Calculated properties

With PBEsol, we obtain for monoclinic MgPb$_5$SSe$_5$ (P2/m) (biaxially strained by +3% in the (001) plane) a lowest optical phonon at the zone centre (negative if imaginary) of 22.06 cm⁻¹.